Crystal & Symmetry & System & Method & Remark & Result \\
\hline
barium titanium tin sulfide (Ba4TiSn3S12) & I4mm & - & SevenNet-l3i5 (machine-learned potential) & - & ΔEf -1.17 eV/atom \\
barium arsenide (Ba2As) & Fm-3m & - & WC & - & DOS within ~0.2 eV of EF 0.826 states/eV per atom; mean magnitude of the group velocity on the Fermi surface 3.485 10⁵ m/s \\
Au-In-Sn compound Au4InSn2 & Pbam & - & MACE-MPA-0 (machine-learned potential) & doubtful: it relaxed to a cell whose proportions differ from the given one's by over 8% & atomic volume 23.4 Å³ per atom \\
Rb-K-Sn-Bi compound RbKSn2Bi2 & P3m1 & neutral vacancy on the Sn sublattice (V(Sn)) (site 1 of 2), vs. pure elements, 24 atoms/cell & BLYP & doubtful & ΔEf 1.20 eV \\
Ru7Co & P-6m2 & - & r²SCAN & - & DOS within ~0.4 eV of EF 0.853 states/eV per atom; spin polarization around the Fermi energy -5.17 %; maximum local spin moment 1.784 μB \\
MoSi7C8 & I-4m2 & neutral C-on-Si antisite (site 2 of 2), 32-atom cell, from the pure elements & r²SCAN & - & ΔEf 4.61 eV \\
CuAl2-type Ta2Ni & - & As-for-Ni substitution (As(Ni)), substituted fraction x = 1/8 & r2SCAN+rVV10 & - & DOS within ~0.4 eV of EF 0.774 states/eV per atom \\
zirconium nitride (Zr4N3) & P-1 & O-for-N substitution (O(N)) (site 1 of 2), substituted fraction x = 1/12 & GGA-PBEsol & - & substitution energy E_sub -1.40 eV \\